Computed values

Mg2InOsO6 in R3 by HSE06 → theoretical VBM–CBM gap 2.53 eV
Y4NS2 in R-3m, rhombohedral by HSE06 → theoretical VBM–CBM gap 0.00 eV
MoCrNi2 in I4/mmm, tetragonal by r2SCAN → theoretical VBM–CBM gap 0.00 eV
w-boron nitride in P6_3mc, hexagonal by GW (G₀W₀@r²SCAN) → theoretical VBM–CBM gap 7.37 eV [experimental value: BN (phase not stated): band gap = 6.4 eV (300 K, indirect)]